DFT results

Nitrogen at the silicon position (NSi) in zinc-blende SiGe (ordered compound, not a random alloy, M$_{tot}$(q = 0) = 1 μB, M$_{tot}$(q = -1) = 0 μB, q = -1 in a local, not global, energy minimum) was studied in HISS (remark: the same atoms are lower as another defect; this method missed its lab check), where its (1-/0) acceptor level above the valence band equals 1.16 eV and its (1-/0) acceptor level below the conduction band equals 0.19 eV.
Within HSE06, a defect pair of interstitial hydrogen and interstitial fluorine (H$_{i}$–F$_{i}$) in baddeleyite (zirconium(IV) oxide) (charge -1, spin 1/2, about C1 symmetry, nucleus: Zr with 7 O at 2.11 to 2.30 Å and 1 H at 2.43 Å, with the most spin) (remark: this charge is never the stable one) is found to have a local spin population from Voronoi analysis of 0.397 electrons, a spin-up minus spin-down s occupation in the atom's PAW sphere of 0.030 electrons, a p contribution to the site's PAW-sphere spin magnetisation of -0.001 electrons, an integrated d spin density inside the atomic PAW sphere of 0.297 electrons and a f-projected spin magnetization within the atom's PAW sphere of 0.001 electrons.